Computed values

Compound & Symmetry & Case & Functional & Remark & Result \\
\hline
the reaction CH4* → CH3* + H* on Ru/Si-terminated CsCl-type RuSi(110) & - & - & harmonic transition-state theory on optB88-vdW//rev-vdW-DF2 & the same calculation in rev-vdW-DF2 missed its lab check on barriers & log10(k$_f$/s⁻¹) at 200 °C -0.2; log10(k$_f$/s⁻¹) at 300 °C 1.7; log10(k$_f$/s⁻¹) at 400 °C 3.0; common logarithm of the rate constant of the back reaction in s⁻¹ per site, at 300 °C and unit coverages 7.9; log10 of the fraction of gas-phase collisions with the surface that lead to reaction at 300 °C -9.5 \\
hafnon (hafnium orthosilicate) & - & Mo in an interstitial position & r²SCAN & the spin is unsure; a lower state may be missing & number of unpaired electrons in the -2 charge state 0.0; number of unpaired electrons in the -4 charge state 0.0; m$_{loc}$(Mo), q = +5, PAW-sphere projection 0.81 μ_B; m$_{loc}$(Mo), q = +3, PAW-sphere projection 2.33 μ_B; m$_{loc}$(Mo), q = +2, PAW-sphere projection 1.66 μ_B; m$_{loc}$(Mo), q = +1, PAW-sphere projection 0.88 μ_B \\
B at the Σ3 (112)[1-10] symmetric tilt grain boundary (coherent twin) in bcc Mo & - & interstitial, 8.22 solute atoms per nm² & r²SCAN & - & nearest-neighbour B–Mo spacing (minimum) 2.10 angstrom; Bader charge of the B solute -1.02 e; normal expansion relative to the clean grain boundary 0.45 angstrom \\
aqueous scission of the silicon–oxygen bond in Si(OH)F$_2$-OSiH$_3$ (a molecular model for SiO$_2$) by H$_3$PO$_4$ in the presence of H$_3$O⁺ & - & 3 further explicit waters, etchant at 1 mol/L, its parts already together, associative path & ωB97M-V/C-PCM//B3LYP-D4 & this method missed its lab check; the change with temperature is unreliable & lg(k/s⁻¹) per bond from Eyring theory at 80 °C and c(preassociated etchant) = 1 mol/L 0.9; lg(k/s⁻¹) per bond from Eyring theory at 160 °C and c(preassociated etchant) = 1 mol/L 1.2 \\
reaction Ni(EtCp)2* → Ni(cyclo[C(CHCH3)CHCHCHCH])(EtCp)* + H* on Si-terminated NiSi2(111) & - & - & harmonic transition-state theory on rev-vdW-DF2 & this method missed its lab check on barriers & log10(k$_f$/s⁻¹) at 200 °C 8.2; log10(k$_f$/s⁻¹) at 300 °C 9.0; log10(k$_f$/s⁻¹) at 400 °C 9.7; common logarithm of the rate constant of the back reaction in s⁻¹ per site, at 300 °C and unit coverages 5.5; log10 of the fraction of gas-phase collisions with the surface that lead to reaction at 300 °C 0.0 \\
bare TiN(100) & - & reaction [C4H10N]* + MoCl5 → Cl* + [C4H10N]MoCl4 at a full inhibitor layer of butylamine (bound by BuNH2 → C4H10N* + ½ H2; 5.6 per nm²), 1.78 nm² cell, gas at 10 Pa & transition-state theory on optB88-vdW//r2SCAN+rVV10 & not checked against measurements; from a constrained structure, not a true saddle; in the adsorbed product the ligand only bridges to the surface; the adsorbed precursor is ionized, so this holds only at about one per cell; the separated products may be too high; the top may be a constrained point on the way into the layer; with estimated vibrations & log₁₀ of the net reaction rate per surface site (s⁻¹) at 250 °C, side reactions ignored 3.0; log₁₀ of the net reaction rate per surface site (s⁻¹) at 400 °C, side reactions ignored 2.5; log₁₀ of the net reaction rate per surface site (s⁻¹) at 550 °C, side reactions ignored 1.9 \\
low quartz (silicon dioxide) & - & Sn replacing Si, net spin 0 μB at charge 0 and 1 μB at charge -1 & r²SCAN & the same atoms are lower as another defect & configuration-coordinate difference ΔQ between the q = 0 and q = -1 equilibrium geometries 6.21 amu^½ Å; max. atomic displacement, 0/-1 0.78 angstrom \\
wurtzite-structure Al$_{0.67}$Sc$_{0.33}$N with 16.7% of its cation sites occupied by Ga & - & (0001) film at +2% biaxial strain, one quasi-random Al24Sc16Ga8N48 cell & r²SCAN & not checked against measurements & longitudinal wave velocity along the c axis at constant electric displacement 8.02 km s⁻¹ \\
Ca/Ge co-substituted wurtzite AlN with cation-site fractions of 12.5% Ca and 12.5% Ge & - & stress-free, one quasi-random Al36Ca6Ge6N48 cell & GGA-PBEsol & - & κ$_⊥$ (static, perpendicular to c, fixed strain) 9.44; ε$_{33}$^S (static) 10.62 \\
Si(100)-(2×1), with one H on each dimer atom & - & reaction Si-H* + SiH3Me → Si-SiH2Me* + H2 (SiH3Me = methylsilane), 1.18 nm² cell, gas at 10 Pa & transition-state theory on optB88-vdW//r2SCAN+rVV10 & r2SCAN+rVV10 missed its lab check on sticking probabilities; with estimated vibrations & log₁₀ of the net reaction rate per surface site (s⁻¹) at 150 °C, side reactions ignored -22.3; log₁₀ of the net reaction rate per surface site (s⁻¹) at 250 °C, side reactions ignored -17.8; log₁₀ of the net reaction rate per surface site (s⁻¹) at 350 °C, side reactions ignored -14.6; log₁₀ of the net reaction rate per surface site (s⁻¹) at 450 °C, side reactions ignored -12.4 \\
Ge–H bond cleavage by F⁻ in the germanium cluster model Ge(GeH$_3$)$_2$(OH)–H in aqueous solution & - & 3 further explicit waters, etchant at 1 mol/L, direct path with no adduct & ωB97M-V/C-PCM//B3LYP-D4 & this method missed its lab check; no saddle was found, so a constrained structure stands in for it & ΔG(TS1) vs. separated reactants (Ge-F forms, Ge-H breaks, 25 °C) 140.5 kJ/mol \\
freestanding ZrO$_2$ membrane with (101) faces and 8 cation layers, derived from the tetragonal P42/nmc polymorph & - & indexed on a 3.6 × 3.6 × 5.2 Å cell, bare & one-shot HSE06 on r2SCAN+rVV10 orbitals and geometries & not checked against measurements & γ$_{surf}$ (mean of both faces) 1.2 J/m2; E$_{rel}$ (reference: bulk monoclinic P21/c) 302.5 meV per cation; polymorph energy of the bulk from which the slab was cut, measured from the monoclinic (P21/c) bulk 96.6 meV per cation \\
Ir(111) at a terrace loading of 1.0 F/nm² & - & etch step *IrF2 + *F → IrF3(g) (the Ir is an adatom, and takes F from the terrace), 1.02 nm² cell & RPBE//r2SCAN+rVV10 & not checked against measurements; a higher saddle may lie on the way; a structure isn't fully relaxed; the open-shell product is less sure; the saddle may be that of another motion & max_(i<j) (E$_j$ − E$_i$) along the reaction path, including desorption 2.73 eV \\
gaseous AsHMe2 & - & name: dimethylarsine & PBE0-D3(BJ)//ωB97X-D3(BJ) & - & vertical IP 8.98 eV; first adiabatic ionization energy 8.31 eV \\
a-GaZnO (Ga:Zn = 1:5) & - & Ga atom (neighbours O at 1.84, 1.85 and 1.89 Å; nearest metal Zn at 2.93 Å; 1.84 Å from the defect) with the most spin in its sphere at an O vacancy (charge +1; the missing O was bonded to 1 Ga and 2 Zn; nearest metals Ga at 1.8 Å, Zn at 2.0 Å, Zn at 2.7 Å, Zn at 2.8 Å and Zn at 2.8 Å) & HSE06 on r2SCAN geometries & a learned potential made the glass; this form is never the stable one in HSE06 & s-orbital spin population in the atom's PAW sphere 0.100 electrons; p component of the local spin magnetization in the PAW sphere 0.103 electrons; n$_d$↑ − n$_d$↓ in the atom's PAW sphere 0.010 electrons \\
MoF$_6$ adsorbate on a bare m-HfO$_2$($\bar{1}$11) slab & - & coverage 0.76 per nm², intact & RPA+rSE@PBEsol//r2SCAN+rVV10 & not checked against measurements; at best metastable, as a reacted form is lower in r2SCAN+rVV10 & adsorption energy (negative if bound) -2.37 eV \\
a single Ru adatom on Ru(0001) with Mn in a quarter of its top layer & - & - & GGA-PBEsol & the added element's arrangement is assumed & shortest distance to an Ru atom at the most stable adsorption site 2.35 angstrom; adatom height at the lowest-energy site, relative to the outermost atom of the clean surface 1.66 angstrom; net Bader charge at the lowest-energy adsorption site -0.08 e; size of the adatom's Hirshfeld spin moment at its lowest-energy binding site 0.29 μ_B \\
the gas-phase dissociative ionization e⁻ + TeO2Br → TeO2 + Br⁺ + 2 e⁻ & - & - & CCSD(T)//ωB97X-D3(BJ) & not checked against measurements & thermochemical threshold at 0 K 12.24 eV \\
zirconium mononitride & Fm$\bar{3}$m, cubic & isolated [110] nanowire with a diameter of 0.61 nm, made, 8 atoms per repeat, as Zr4N4 & PBEsol on rescaled r2SCAN geometries & this method missed its lab check on elements' work functions; counted from a Fermi level inside its gap & workfunction ϕ 3.27 eV \\
a Si dangling bond (backed by two O and one Si) near the interface of SiO2 on Si(111) & - & 1.4 Å into the amorphous SiO2 from interface 1, total charge +1, reaction: Si-H + H on an anion → bare Si + H2 & r2SCAN + harmonic transition-state theory & one path at one site in one model; the reactants have a lower arrangement; only H's modes are counted; no tunnelling; the same calculation in HSE06 missed its lab check & hydrogen/deuterium rate ratio of the forward reaction at 125 °C 5.1; hydrogen/deuterium rate ratio of the forward reaction at 400 °C 2.8 \\
solid Sn(tBu)2(C5H4NSe)2 (C5H4NSe has SMILES [Se-]c1ccccn1) & - & molecular crystal, space group C2, 1 formula unit per primitive cell & r2SCAN-D4//rev-vdW-DF2 & the same calculation in rev-vdW-DF2 missed its lab check on differences between like compounds; melting and decomposition are ignored; this method overstates metal-organics' vapor pressures, on average over tenfold & log10(p$_{vap}$/Pa) at 25 °C -6.1; log10(p$_{vap}$/Pa) at 175 °C 1.6; log10(p$_{vap}$/Pa) at 225 °C 3.1; log10(p$_{vap}$/Pa) at 275 °C 4.3; sublimation temperature at 1 Torr vapor pressure 465 K \\
HF attack on a Ge(OH)F$_2$-OGe(OH)$_3$ cluster representing GeO$_2$ with Ge–O bond rupture in aqueous medium & - & 3 further explicit waters, etchant at 1 mol/L, associative path & ωB97M-V/C-PCM//B3LYP-D4 & this method missed its lab check; in ωB97M-V/SMD it lies below a neighboring minimum, so is no barrier from that side & first transition-state free energy with respect to infinitely separated reactants (germanium–fluorine bond formation and hydrogen transfer, 25 °C) 17.0 kJ/mol; ΔG(separated reactants → H-transfer TS3) at 25 °C -15.4 kJ/mol; G$_{rel}$ of the 4th TS (H transfer, 25 °C, zero at separated reactants) -0.2 kJ/mol \\
reaction Pt(CO)$_2$(OH$_2$)(g) + e⁻ → Pt(CO)$_2$(g) + H$_2$O⁺(g) + 2e⁻ & - & - & PBE0-D3(BJ)//ωB97X-D3(BJ) & not checked against measurements & thermochemical threshold at 0 K 12.54 eV \\
amorphous InGaZnO$_4$ (a-InGaZnO$_4$) & - & Zn atom (bonded to 5 O; to 4 O without the defect; 2.61 Å from the defect) at an O vacancy holding two H (charge +2; as one H on metal and a hydroxyl; the missing O was bonded to 2 In, 1 Ga and 1 Zn; nearest metals Ga at 2.0 Å, In at 2.2 Å, Zn at 2.5 Å, In at 2.5 Å and Zn at 3.2 Å) & r²SCAN & such values missed their lab check; a learned potential made the glass; the sign means little, as η is near 1 & ⁶⁷Zn quadrupolar coupling constant C_Q 13.7 MHz; EFG tensor asymmetry 0.94 \\
breakup of surface-bound CH$_3$CH$_2$CH$_3$ into surface-bound CH$_3$CHCH$_3$ and H fragments on (021)-oriented, Si-terminated C49 TiSi$_2$ (crystal axes chosen so that a < c < b) & - & - & harmonic transition-state theory on RPBE//rev-vdW-DF2 & - & common logarithm of the rate constant of the back reaction in s⁻¹ per site, at 300 °C and unit coverages 0.2; log10 of the fraction of gas-phase collisions with the surface that lead to reaction at 300 °C -18.5 \\
amorphous InGaZnO_x (In/Ga/Zn molar ratio 1/1/4) & - & O atom (bonded to 4 Zn; 3.29 Å from the defect) at interstitial H (charge -1; as H on metal; nearest metals Zn at 1.7 Å, In at 1.9 Å, Zn at 2.5 Å, In at 2.9 Å and Zn at 3.2 Å) & HSE06 on r2SCAN geometries & such values missed their lab check; a learned potential made the glass; usually not the lowest form at this charge & C_Q(¹⁷O) -1.18 MHz \\
asymmetric 48.9° grain boundary (1 -4 0)/(-10 -2 7) (Σ51) in CsCl-type ScAl & - & - & RPBE & not checked against measurements; a lower structure may exist; may depend on the cell's size & GB energy 0.62 J/m2 \\
diamond (carbon) & - & Ba substitutional, with the pure elements as reservoirs & HSE & not checked against measurements & defect formation energy ΔH$_D$,q (q = +1, E$_F$ = E$_V$) 22.62 eV \\
adsorbate-free Cu(111) & - & O atom (in Cl2OP; bonded to P, and to Cu of the surface) of reacted POCl3 (split into Cl2OP (on Cu) and Cl (on Cu)), coverage 1.14 per nm² & r2SCAN ΔSCF on r2SCAN+rVV10 geometries & not checked against measurements; other products may be lower & ΔE$_B$(O 1s) relative to P-bonded O in POCl$_3$ gas with the surface's pre-adsorption work function added -2.67 eV; O 1s initial-state shift vs. P-bound O in POCl$_3$(g), adsorbate-free surface work function added 0.34 eV; final-state contribution to the O 1s core-level shift relative to O bonded to P in gas-phase POCl$_3$, with the work function of the adsorbate-free surface added -3.01 eV \\
amorphous InGaZnO_x (In/Ga/Zn molar ratio 1/3/2) & - & O atom (bonded to 1 In and 2 Ga; 3.36 Å from the defect) at an O vacancy holding one H (charge -1; as H on metal; the missing O was bonded to 3 Ga; nearest metals Ga at 1.4 Å, In at 2.1 Å, Zn at 2.4 Å, Ga at 3.3 Å and Ga at 3.4 Å) & LAK on r2SCAN geometries & such values missed their lab check; a learned potential made the glass; metals trap two of the electrons, and in HSE06 such forms are almost never as stable as charge +1 & C_Q(¹⁷O) 5.10 MHz \\
corundum (aluminium oxide) & - & N in an interstitial position, in its lowest form at each charge & HSE & the supercell may bias an open shell's anisotropy; not checked against measurements & lowest principal value of the force dipole tensor at defect charge q = 0 (positive when it dilates the crystal) 10.5 eV; intermediate eigenvalue of the elastic dipole tensor in charge state 0 (positive for lattice expansion) 12.6 eV; maximum eigenvalue of the elastic dipole tensor P$_{ij}$ for q = 0 (positive = expansive) 29.0 eV \\
NO(ads) on Ni(111) & - & - & RPBE//rev-vdW-DF2 & the same calculation in rev-vdW-DF2 missed its lab check on binding energies & ΔG$_{ads}$ (harmonic approximation, 200 °C, 10 Pa) -0.72 eV; ΔG$_{ads}$ (harmonic approximation, 300 °C, 10 Pa) -0.47 eV; ΔG$_{ads}$ (harmonic approximation, 400 °C, 10 Pa) -0.22 eV \\